Simulation summary

interface between Re (0001) and TiO2-terminated BaTiO₃ (001); r2SCAN+rVV10 (remark: this method failed a lab check: a work of adhesion's change between two substrates); W_sep: 2.05 J/m^2; interfacial work of adhesion (bounded above by 2γ of the metal): 2.05 J/m^2; equilibrium contact angle: 111 degrees
hexagonal ZnO (10-10) covered by zircon-type YVO₄ (110); r2SCAN+rVV10; W_sep: 0.866 J/m^2; shortest nearest-neighbor distance across the interface: 1.97 Å; interface dipole potential step ΔV: 0.350 eV
MoSe₂/HfSeS van der Waals heterostructure; r2SCAN+rVV10; interlayer binding energy: 15.4 meV Å⁻²; interlayer separation: 3.43 Å; potential step due to the interface dipole: -0.0327 eV
Mg₃Ba/a-HfSiO₄ interface; r2SCAN meta-GGA (remark: a learned potential made the glass); work function Φ of the detached electrode: 2.22 eV
orthorhombic FeSe₂ (010) covered by cubic KBr (100); r2SCAN+rVV10; W_sep: 0.319 J/m^2; shortest nearest-neighbor distance across the interface: 3.11 Å; interface dipole potential step ΔV: -1.35 eV
zinc-blende ZnTe (110) on orthorhombic Ta₃N₅ (001); r2SCAN+rVV10 with HSE06 band edges; VBO (ZnTe relative to Ta₃N₅): 0.254 eV; CBO (ZnTe relative to Ta₃N₅): 0.0525 eV
hexagonal AlN (10-10) covered by orthorhombic SrSn (010); r2SCAN+rVV10 (remark: this method failed a lab check: work of separation); W_sep: 1.58 J/m^2
α-Mg₃Sb₂ (10-11) covered by fcc Al (110); r2SCAN+rVV10 (remark: this method failed a lab check: work of separation); W_sep: 0.714 J/m^2
TiO₂ (100) (P4₂/mnm) covered by TaN (10-10) (P-6m2); r2SCAN+rVV10; shortest nearest-neighbor distance across the interface: 2.02 Å; interface dipole potential step ΔV: -0.682 eV
rutile SnO₂; r2SCAN meta-GGA; shear modulus G: 99 GPa; Young's modulus E: 255 GPa [experimental value: shear modulus 101.7 GPa, Young's modulus 263 GPa (298 K)]
cubic NaCl (100) on tetragonal CuAlS₂ (110); r2SCAN+rVV10 with HSE06 band edges; VBO (NaCl relative to CuAlS₂): -3.24 eV; CBO (NaCl relative to CuAlS₂): 0.309 eV
tetragonal SnO₂ (101) covered by β-Ta₂N (11-2-1); r2SCAN+rVV10; shortest nearest-neighbor distance across the interface: 1.94 Å; interface dipole potential step ΔV: -1.21 eV
trigonal tantalum vanadium oxide Ta₂V₄O₉ [P-3c1, trigonal]; HSE06 hybrid DFT; calculated smallest direct gap: 2.29 eV
orthorhombic SrHfO₃ (010) covered by tetragonal Sr₂Nb₅O₉ (001); r2SCAN+rVV10; shortest nearest-neighbor distance across the interface: 2.07 Å; interface dipole potential step ΔV: -0.313 eV
Fm-3m Pt(100) on P4/nmm SnO(001); r2SCAN+rVV10 with HSE06 band edges (remark: this method failed a lab check: a barrier's change between two metals on one substrate); electron barrier height: 0.188 eV; hole barrier height: 0.0539 eV
AlSbO4 [I41md]; r2SCAN meta-GGA; heat of formation: -2.31 eV/atom
rock-salt CdO (100) on hexagonal MoSe₂ (0001); r2SCAN+rVV10 with HSE06 band edges; VBO (CdO relative to MoSe₂): -0.265 eV; CBO (CdO relative to MoSe₂): -0.788 eV
HfO₂ (010) (Pbca) on wolframite NiWO₄ (120); r2SCAN+rVV10 with HSE06 band edges; VBO (HfO₂ relative to NiWO₄): 0.188 eV; CBO (HfO₂ relative to NiWO₄): 2.31 eV
Pt/a-ZrO₂ interface; r2SCAN meta-GGA (remark: a learned potential made the glass; this method failed a lab check: effective work function on HfO₂); EWF: 5.09 eV
orthorhombic palladium phosphide Pd₄P [Cmmm, orthorhombic]; r2SCAN meta-GGA; shear modulus G: 53 GPa; Young's modulus E: 146 GPa [experimental value: Pd4P (amorphous): shear modulus 28.2 GPa, Young's modulus 80.5 GPa]
rhombohedral LiCoO₂ (0001) covered by rock-salt KF (100), lattice match 2; r2SCAN+rVV10; W_sep: 1.14 J/m^2; shortest nearest-neighbor distance across the interface: 1.77 Å; interface dipole potential step ΔV: 0.132 eV
hexagonal Ti₂InN (0001) contact on tetragonal ZnGa₂S₄ (100); r2SCAN+rVV10 with HSE06 band edges (remark: this method failed a lab check: a barrier's change between two metals on one substrate); electron barrier height: 1.98 eV; hole barrier height: 1.59 eV
rock-salt MgO (100) covered by body-centered tetragonal In (110), lattice match 2; r2SCAN+rVV10 (remark: this method failed a lab check: work of separation); W_sep: 0.416 J/m^2
trigonal CaSb₂O₆ (11-20) on trigonal SrGeTeO₆ (0001); r2SCAN+rVV10 with HSE06 band edges; VBO (CaSb₂O₆ relative to SrGeTeO₆): -3.22 eV; CBO (CaSb₂O₆ relative to SrGeTeO₆): -3.66 eV
TiO₂ (112) (I4₁/amd) on cubic BaSe (100); r2SCAN+rVV10 with HSE06 band edges; VBO (TiO₂ relative to BaSe): -3.20 eV; CBO (TiO₂ relative to BaSe): -2.28 eV
orthorhombic CuTe (001) contact on monoclinic HfO₂ (111); r2SCAN+rVV10 with HSE06 band edges (remark: this method failed a lab check: a barrier's change between two metals on one substrate); electron barrier height: 2.63 eV; hole barrier height: 3.03 eV
tetragonal hafnium iridium antimonide Hf₅Ir₂Sb [I4/mcm, tetragonal]; r2SCAN meta-GGA; heat of formation: -0.69 eV/atom
YSi on Si(110); r2SCAN meta-GGA; interface energy per unit area: 0.908 J/m^2
cubic SrS (100) covered by tetragonal Ti₅Si₄ (001); r2SCAN+rVV10; shortest nearest-neighbor distance across the interface: 2.46 Å; interface dipole potential step ΔV: 1.52 eV
orthorhombic CuTe (001) contact on cubic NaCl (100); r2SCAN+rVV10 with HSE06 band edges (remark: this method failed a lab check: a barrier's change between two metals on one substrate); electron barrier height: 3.74 eV; hole barrier height: 2.95 eV
P-6m2 NbN(10-10) on Pnma CaSnO3(010); r2SCAN+rVV10; shortest nearest-neighbor distance across the interface: 2.20 Å; interface dipole potential step ΔV: 0.559 eV
monoclinic tungsten oxide W₅O₁₂ [P2₁, monoclinic]; r2SCAN meta-GGA; heat of formation: -2.11 eV/atom